Computed values

Task: estimate the GGA-PBE result for Ba2ZrNbO6 (space group P4/mmm) (-4.5% uniaxial strain along [001]).
Answer: unit-cell parameter a 4.218 Å, lattice parameter c 7.983 Å, mass density 6.485 g cm⁻³, average nearest-neighbor distance 2.210 Å, smallest first-neighbour distance of oxygen 1.950 Å and longest O–neighbour distance in the first coordination sphere 2.109 Å

Q: What does GGA-PBE give for Ni4SiGe3 (space group Pm) (-2% biaxial strain in the (001) plane)?
A: The unit-cell parameter a is 5.251 Å, the b lattice parameter is 3.368 Å, the lattice parameter c is 5.927 Å, the mass density is 7.615 g cm⁻³, the average nearest-neighbor distance is 2.326 Å and the smallest first-neighbour distance of germanium is 2.338 Å.

Task: estimate the GGA-PBEsol result for Al6N3PAs2 (space group Cm) (-1.5% uniaxial strain along [001]).
Answer: unit-cell parameter a 13.25 Å, b lattice parameter 3.514 Å, lattice parameter c 8.095 Å, mass density 3.513 g cm⁻³, average nearest-neighbor distance 2.032 Å and smallest first-neighbour distance of nitrogen 1.883 Å

Q: What does GGA-PBE give for HfTiN (space group Cmmm)?
A: The unit-cell parameter a is 7.036 Å, the b lattice parameter is 7.544 Å, the lattice parameter c is 3.152 Å, the mass density is 9.543 g cm⁻³ and the average nearest-neighbor distance is 2.140 Å.

Task: estimate the GGA-PBEsol result for ordered Ge0.75Si0.25O2 (space group P2/m).
Answer: unit-cell parameter a 4.374 Å, b lattice parameter 2.844 Å, lattice parameter c 8.771 Å, mass density 5.691 g cm⁻³, average nearest-neighbor distance 1.846 Å and cell angle beta (conventional cell) 90.32 degrees

Task: estimate the LDA result for ordered PbS0.5Se0.5 (space group P4/mmm) (-2.4% biaxial strain in the (110) plane).
Answer: unit-cell parameter a 4.162 Å, lattice parameter c 5.797 Å, mass density 8.693 g cm⁻³, average nearest-neighbor distance 2.898 Å, smallest first-neighbour distance of selenium 2.898 Å and longest Se–neighbour distance in the first coordination sphere 2.984 Å

Task: estimate the r2SCAN+rVV10 result for 1T-titanium disulphide (space group P-3m1) (+1% biaxial strain in the (0001) plane).
Answer: unit-cell parameter a 3.446 Å, lattice parameter c 5.698 Å, mass density 3.173 g cm⁻³, average nearest-neighbor distance 2.428 Å, smallest first-neighbour distance of sulfur 2.428 Å and longest S–neighbour distance in the first coordination sphere 2.428 Å
Measurements on unstrained TiS2 (1T, P-3m1) find a = 3.4, c = 5.7 Å. Measurements on unstrained TiS2 (P-3m1) find a density of 3.22 g/cm³ (approximate).

Q: What does GGA-PBE give for YPbPS (space group P4/mmm) (-3% biaxial strain in the (001) plane)?
A: The unit-cell parameter a is 3.984 Å, the lattice parameter c is 5.887 Å, the mass density is 6.381 g cm⁻³, the average nearest-neighbor distance is 2.817 Å, the smallest first-neighbour distance of yttrium is 2.817 Å and the longest Y–neighbour distance in the first coordination sphere is 2.943 Å.